Simulation summary

[rev-vdW-DF2 with HSE06 band edges] cubic diamond (carbon), point defect Be_C, with the pure elements as reservoirs (remark: an unsure finite-size correction; not checked against measurements): formation energy for E_F in the middle of the band gap = 3.52 eV, favoured charge state with the Fermi energy at the middle of the band gap = -2 e
[RPBE//r2SCAN+rVV10] MgF2 (110), reaction Mg* + F* + HNMe2(g) → Mg(NMe2)* + HF(g) at a top Mg atom (originally bonded to 5 F), 1.58 nm² cell (remark: not checked against measurements): ΔE of ligand uptake = 2.93 eV
[rev-vdW-DF2//r2SCAN+rVV10] pristine Ru(0001), MoCl5 adsorbed on a full inhibitor layer of (dimethylamino)trimethylsilane (bound by SiMe3(NMe2) → SiC5H14N* + ½ H2; 1.9 per nm²), 1.57 nm² cell (remark: not checked against measurements; the inhibitors move aside, over an unknown barrier): molecular adsorption energy (negative if bound) = -4.51 eV
[scalar-relativistic LDA] free pair of neutral lithium and manganese atoms, lowest electronic state found, classical scattering by the repulsive part of the potential, by centre-of-mass energy (remark: not checked against measurements): MTCS at 100 eV = 1.46 Å², MTCS at 300 eV = 0.728 Å², MTCS at 1000 eV = 0.296 Å², MTCS at 3000 eV = 0.111 Å²
[r2SCAN] single N-for-O substitution in a low-density model of amorphous InGaZnO4 at 4.75 g/cm³, at an O site originally bonded to Ga at 1.82 Å, In at 2.15 Å, In at 2.16 Å (remark: a learned potential made the glass; not checked against measurements, and a related check on crystals missed; one site in one model): (+/-) charge transition level above the VBM = 0.51 eV
[r2SCAN+rVV10] layered hexagonal (held flat) AlN with Mg on 25% of the cation sites and Ta on 12.5% of the cation sites, clamped to the wurtzite phase's (0001) plane at -2% biaxial strain, one quasi-random Al30Mg12Ta6N48 cell: effective coordination number (ECN) of Al = 3.4, average length of bonds to Al = 1.810 Å, effective coordination number (ECN) of Ta = 3.9, average length of bonds to Ta = 1.923 Å, effective coordination number (ECN) of Mg = 3.5, average length of bonds to Mg = 1.929 Å
[r2SCAN+rVV10] rutile-phase TiO2, (101) film at +0.5% biaxial strain, space group P1, the ideal rutile cell's axes (remark: this method missed its lab check; its symmetry isn't settled; r2SCAN+rVV10 missed a lab check of how strain shifts anatase's soft mode; undoped rutile TiO2 comes out much too soft): ω_soft (E ∥ a) = 88 cm-1, b-axis soft-mode frequency = 99 cm-1, soft-mode frequency (E ∥ c) = 87 cm-1, soft-mode fraction of the ionic dielectric constant along a = 0.32, soft-mode fraction of the ionic dielectric tensor component ε_ion,bb = 0.90, soft-mode share of the c-axis lattice permittivity = 0.14
[rev-vdW-DF2] MoO2 adsorbed on Si-terminated hexagonal MoSi2(10-11): d_min(Mo_ads-Mo_surf) = 2.37 Å, smallest bond length between Mo of the adsorbate and Si of the surface = 2.50 Å, smallest bond length between O of the adsorbate and Si of the surface = 1.66 Å, smallest bond length between O of the adsorbate and Mo of the surface = 2.18 Å, longest Mo-O bond length in the adsorbate = 2.08 Å
[LAK on r2SCAN geometries] amorphous In-Ga-Zn oxide (In:Ga:Zn = 2:1:1), In atom (bonded to 4 O; to 6 O without the defect; 3.35 Å from the defect) at interstitial H (charge -1; as a hydroxyl; nearest metals Zn at 2.5 Å, Zn at 2.6 Å, In at 2.6 Å, In at 2.8 Å and Ga at 2.8 Å) (remark: such values missed their lab check, which had only other elements; a learned potential made the glass; metals trap two of the electrons, and in HSE06 such forms are almost never as stable as charge +1; includes a lasting rearrangement of the glass): C_Q(¹¹⁵In) = -141 MHz
[r2SCAN] In2O3 in the amorphous state, In atom (bonded to 6 O; 3.54 Å from the defect) at interstitial H (charge -1; as a hydroxyl; nearest metals In at 2.6 Å, In at 2.7 Å, In at 3.0 Å, In at 3.2 Å and In at 3.2 Å) (remark: such values missed their lab check, which had only other elements; a learned potential made the glass; it may ionize in a larger cell; metals trap two of the electrons, and in HSE06 such forms are almost never as stable as charge +1; includes a lasting rearrangement of the glass; the sign means little, as η is near 1): C_Q(¹¹⁵In) = 187 MHz, η_Q = 0.94
[r2SCAN on r2SCAN+rVV10 geometries] Si(100)-(2×1), with one NH2 and one H on each dimer, and every NH2 on the same side of the row, surface N atom (bonded to 2 H and Si, and to Hf of the adsorbate; 0.1 Å above the adsorbate-free surface's top heavy atom) beside the adsorbed product of the step N-H* + HfCl4 → N-HfCl3* + HCl, coverage 0.85 per nm² (remark: the product may have lower forms): net Bader charge of the nitrogen atom in the ground state = -1.62 e, Q_Bader of N (final state, incl. core-hole charge) = -1.46 e
[B2GP-PLYP-D3(BJ)//ωB97X-D3(BJ)] gas-phase dissociative ionization e⁻ + In(CH2SiMe3)Cl2 → In(CH2SiMe3)Cl⁺ + Cl + 2 e⁻ (remark: not checked against measurements): thermodynamic threshold energy at 0 K = 10.47 eV
[transition-state theory on r2SCAN+rVV10] pristine W(110), MoO2Cl2 adsorbed on a full inhibitor layer of butanal (bound by butanal → C4H7O* + ½ H2; 4.0 per nm²), 1.48 nm² cell, gas at 10 Pa (remark: not checked against measurements; with estimated vibrations): log10(equilibrium coverage) of the molecularly adsorbed species at 400 °C, as a fraction of sites and with reactions neglected = -2.7
[ωB97X-D3(BJ)] gaseous ReH2, name: rhenium dihydride (remark: a ground state's spin is unsure): q_Hirshfeld(Re) = 0.33 e, net charge on each H atom from Hirshfeld population analysis = -0.17 e, Hirshfeld spin population on the Re atom = 4.86, Hirshfeld ρ_s per H atom = 0.07
[HSE06 ΔSCF] slab of Al0.25Ga0.75N with Si3N4-covered polar faces, Si atom (bonded to 4 N at 1.72 to 1.94 Å; 0.0 Å from the defect's centre; 0.6 Å into the amorphous Si3N4 from the interface at the N face (000-1) of Al0.25Ga0.75N) at a Si dangling bond (backed by three N) (charge +1; 0.6 Å into the amorphous Si3N4 from the interface at the N face (000-1) of Al0.25Ga0.75N) in a stack (remark: atoms' shifts narrowly missed their lab check; one small model of the interface; the frozen core made Si's shifts 12% too large in test molecules): Si 2p chemical shift from the average binding energy in the bulk-like region of the amorphous Si3N4 in the absence of the defect = 0.89 eV
[r2SCAN+rVV10 on rescaled rev-vdW-DF2 geometries] nitrogen incorporated at one Si lattice site 3.1 Å beneath the Si-terminated (111) surface of TiSi2 (C54), axes a < b < c, N relaxes off the site (remark: the same calculation in rev-vdW-DF2 missed its lab check on pure metals; the clean surface is partly reconstructed; a host atom moved far off its site; reference state: metastable, as a structure with a displaced host atom lies lower): E_seg (vs. equivalent site 4.4 Å deep, negative when this site is preferred) = -0.23 eV